Computed values

SnPbBa<sub>2</sub>O<sub>6</sub> (Fm-3m) by mBJ -> average electron effective mass 0.16 m_0
Mo<sub>3</sub>WS<sub>3</sub>Se<sub>5</sub> (P3m1), under biaxial strain of -1.2% in the (0001) plane by GFN1-xTB (tight binding) (remark: doubtful: it relaxed to a cell whose proportions differ from the given one's by over 8%) -> average electron effective mass 1.32 m_0
BiSbAs<sub>2</sub>O<sub>10</sub> (P-1), (100) biaxial strain, ε<sub>∥</sub> = +2%, ε<sub>⊥</sub> = 0 by WC -> average electron effective mass 0.81 m_0
Zn<sub>5</sub>CdMg<sub>2</sub>O<sub>8</sub> (Cm), under biaxial strain of +1% in the (001) plane by DFT-r2SCAN -> average electron effective mass 0.24 m_0
Cd3ZnTe2Se2 (Cmm2), +1% biaxial strain in the (010) plane by DFT-PBE -> average electron effective mass 0.05 m_0
PbCdSTe (R3m), in the unit cell of CdHgSTe by TPSS -> average electron effective mass 0.46 m_0
BaCaZrTiO6 (F-43m) by PBE+U -> average electron effective mass 0.62 m_0
Sn<sub>2</sub>Zn<sub>2</sub>P<sub>3</sub>As (C2), under biaxial strain of +2% in the (010) plane by DFT-PBE (remark: doubtful: the gap is so narrow that the bands may be inverted) -> average electron effective mass 0.03 m_0